compound; symmetry; system; theory; mean transverse strain ε_trans [%]
KNb2O6Rb; P4/mmm, No. 123; -1.6% uniaxial strain parallel to [001]; DFT-r2SCAN; 0.280